## Pt$_2$PdBa (10-14) surface (space group R-3m)
GGA-PBEsol results
vacuum work function: 3.08 eV

## cubic Laves phase YCo2 (space group Fd-3m), (111) surface
r²SCAN results
vacuum work function: 2.60 eV

## Ni$_2$NbSi$_2$ (112) surface (space group I4/mmm), NM calculation
r²SCAN results
vacuum work function: 4.84 eV

## YB$_2$C$_2$ (001) surface (space group Pbam)
r²SCAN results
vacuum work function: 2.89 eV

## ZnSrSi (11-24) surface (space group P6$_3$/mmc)
r²SCAN results
vacuum work function: 3.40 eV

## URh6Sn (space group P4/mmm), (110) surface
r²SCAN results
vacuum work function: 3.99 eV

## CuAl (space group Pnma), (100) surface
r²SCAN results
vacuum work function: 4.06 eV

## NbMoN3 (space group Cmcm), (011) surface
r²SCAN results
vacuum work function: 4.87 eV

## Ta$_2$Hf$_3$Si$_3$B (10-10) surface (space group P6$_3$/mcm)
r²SCAN results
vacuum work function: 4.75 eV

## AlBe$_3$Cu$_3$SiTe$_8$ (110) surface (space group P-4)
r2SCAN+rVV10 results
vacuum work function: 5.25 eV

## Bi$_8$Pd$_3$Rh (02-21) surface (space group R-3)
r2SCAN+rVV10 results
vacuum work function: 4.11 eV

## PtScO2 (space group R-3m), (01-12) surface
r²SCAN results
vacuum work function: 4.48 eV

## Al$_2$RhLi (210) surface (space group Fm-3m)
r2SCAN+rVV10 results
vacuum work function: 3.59 eV

## VNi5Ge3 (space group P63/mcm), (11-20) surface
r²SCAN results
vacuum work function: 4.78 eV

## Ti2NbC2 (space group C2/c), (131) surface
r²SCAN results
vacuum work function: 3.89 eV

## SnPd (101) surface (space group Pnma)
r²SCAN results
vacuum work function: 4.52 eV